DFT results

crystal  symmetry  case  functional  result
ZrSiO4  No. 141  Zr_i defect  r2SCAN with HSE06 band edges  transition level above valence band (+4/+3) 2.77 eV; transition level below conduction band (+4/+3) 3.67 eV; transition level above valence band (+3/+2) 3.67 eV; transition level below conduction band (+3/+2) 2.77 eV; transition level above valence band (+2/+1) 4.65 eV; transition level below conduction band (+2/+1) 1.79 eV
CsNiCl3(11-20) surface  No. 194  outermost layer half a layer of CsNiCl, subsurface Cl  r2SCAN+U+rVV10  moment within spheres of topmost atoms (Ni) 1.62 μB
Co3Al2Si  P4/mmm  (001) surface, ending in half a plane of Si over Co  r2SCAN  surface energy 2.59 J/m2
HfAg(101) surface  No. 129  outermost layer half a layer of Hf, subsurface Hf  r2SCAN  work function 3.56 eV